DFT results

## Cu₂SiCl₆ (R3)
r2SCAN+D3(BJ) results
remark: doubtful
harmonic mean of the directional hole effective masses: 3.301 m_e

## ZnGa₂STe₂Se (P1), +0.8% isotropic strain within the (100) plane
rev-vdW-DF2 results
E_strained − E_unstrained: 0.637 meV per atom
mean in-plane stress σ_∥ (positive = tensile): 0.530 GPa

## In4P2AsSb (P-4m2)
r2SCAN results
remark: doubtful: the gap is so narrow that the bands may be inverted
average electron effective mass: 0.02 m_e

## ordered Ga₀.₅Al₀.₅N (P4/nmm), [110]–[001] shear strain: +4.5%
LDA results
calculated min. direct gap: 1.858 eV

## CaPdNiP₂ (I4̄m2), uniaxial [001] strain of +3.6%, laterally clamped
PET-OMat-S (machine-learned potential) results
remark: without LO-TO splitting
highest optical phonon frequency at Γ: 322 cm-1

## ZnBiI (Cmcm)
rVV10 results
cell volume per atom: 36.9 Å³ per atom

## Li₂TaNbO₆ (Amm2)
PET-OMat-S (machine-learned potential) results
Hill-averaged shear modulus G_H: 22.76 GPa
Hill Young's modulus E_H: 61.63 GPa
Poisson's ratio (Voigt–Reuss–Hill average): 0.354
v_L (polycrystal): 4.769 km/s
shear sound speed (polycrystalline): 2.268 km/s
elastic Debye temperature θ_D: 312.2 K

## AlSb₃Nb₄O₁₆ (P1)
PBEsol results
remark: doubtful: the cell isn't fully relaxed
cell volume per atom: 13.4 Å³ per atom